{"compound": "Br2 Ge1 La2", "space_group": "R-3m, no. 166", "system": "ultrathin sheet, 2 layers", "method": "r²SCAN+D3(BJ)", "mean distance to the nearest neighbour [Å]": 3.076, "height between the outermost atoms [Å]": 16.94, "mean spacing of the layers [Å]": 9.979}
{"compound": "ilmenite-type MgGeO3 (0001)", "system": "18.6 Å film", "method": "DFT-PBE", "mean distance to the nearest neighbour [Å]": 1.918, "distance between the film's outermost nuclei [Å]": 16.74, "shortest distance between two atoms [Å]": 1.866}
{"compound": "Ge1 Si3 W2 (010)", "space_group": "Cmmm, no. 65", "system": "7.9 Å film", "method": "DFT-PBEsol", "mean distance to the nearest neighbour [Å]": 2.544, "distance between the film's outermost nuclei [Å]": 7.115, "shortest distance between two atoms [Å]": 2.459}
{"compound": "Hf1 O4 W1 (100)", "space_group": "I-4m2, no. 119", "system": "8.1 Å film", "method": "DFT-PBE", "mean distance to the nearest neighbour [Å]": 1.962, "distance between the film's outermost nuclei [Å]": 7.229, "shortest distance between two atoms [Å]": 1.876}
{"compound": "marcasite FeTe2", "space_group": "Pnnm", "system": "(001) surface, 5.8 Å film", "method": "DFT-PBE", "remark": "doubtful", "mean distance to the nearest neighbour [Å]": 2.406, "distance between the film's outermost nuclei [Å]": 3.866, "shortest distance between two atoms [Å]": 2.357}
{"compound": "rock-salt HfN (001)", "system": "11.3 Å film", "method": "DFT-PBE", "mean distance to the nearest neighbour [Å]": 2.232, "distance between the film's outermost nuclei [Å]": 9.262, "shortest distance between two atoms [Å]": 2.167}
{"compound": "Ge2 Se1 Sn2 Te3 (010)", "space_group": "Cm, no. 8", "system": "4.3 Å film", "method": "DFT-PBE", "mean distance to the nearest neighbour [Å]": 2.768, "distance between the film's outermost nuclei [Å]": 2.336, "shortest distance between two atoms [Å]": 2.592}
{"compound": "Al2 Ga1 (001)", "space_group": "I4/mmm, no. 139", "system": "17.6 Å film", "method": "DFT-PBE", "mean distance to the nearest neighbour [Å]": 2.868, "distance between the film's outermost nuclei [Å]": 16.05, "shortest distance between two atoms [Å]": 2.820}
{"compound": "CsCl-type IrAl (110)", "system": "16.9 Å film", "method": "DFT-PBEsol", "mean distance to the nearest neighbour [Å]": 2.542, "distance between the film's outermost nuclei [Å]": 15.07, "shortest distance between two atoms [Å]": 2.479}
{"compound": "FeNi6", "space_group": "C2/m", "system": "(100) surface, 8.2 Å film", "method": "DFT-PBE", "mean distance to the nearest neighbour [Å]": 2.438, "distance between the film's outermost nuclei [Å]": 7.457, "shortest distance between two atoms [Å]": 2.391}
{"compound": "Hf2 N5 Ti2 Zr1 (110)", "space_group": "I4/mmm, no. 139", "system": "8.8 Å film", "method": "DFT-PBEsol", "mean distance to the nearest neighbour [Å]": 2.103, "distance between the film's outermost nuclei [Å]": 6.778, "shortest distance between two atoms [Å]": 1.996}
{"compound": "Mn3Sn", "space_group": "P63/mmc", "system": "(0001) surface, 6.5 Å film", "method": "DFT-PBE", "mean distance to the nearest neighbour [Å]": 2.700, "distance between the film's outermost nuclei [Å]": 5.061, "shortest distance between two atoms [Å]": 2.681}
{"compound": "Ga2 S1 Se1", "space_group": "P3m1, no. 156", "system": "ultrathin sheet, 3 layers", "method": "PBE+D3(BJ)", "mean distance to the nearest neighbour [Å]": 2.409, "height between the outermost atoms [Å]": 20.33, "mean spacing of the layers [Å]": 7.805}
{"compound": "HfTaC2", "space_group": "P4/mmm", "system": "(110) surface, 6.8 Å film", "method": "DFT-PBEsol", "mean distance to the nearest neighbour [Å]": 2.204, "distance between the film's outermost nuclei [Å]": 4.586, "shortest distance between two atoms [Å]": 2.087}
{"compound": "Al2 N1 P1 (11-20)", "space_group": "P3m1, no. 156", "system": "3.5 Å film", "method": "DFT-PBEsol", "mean distance to the nearest neighbour [Å]": 1.911, "distance between the film's outermost nuclei [Å]": 2.771, "shortest distance between two atoms [Å]": 1.780}
{"compound": "Mo1 N2 W1 (11-20)", "space_group": "P3m1, no. 156", "system": "4.2 Å film", "method": "DFT (LDA)", "mean distance to the nearest neighbour [Å]": 2.047, "distance between the film's outermost nuclei [Å]": 2.686, "shortest distance between two atoms [Å]": 2.006}